DFT results

We ran LDA on RbTlIn2ICl3 (space group Pm, No. 6) (remark: doubtful: it includes the strain energy of another functional's geometry) and found that its ΔH_f is -1.10 eV atom⁻¹.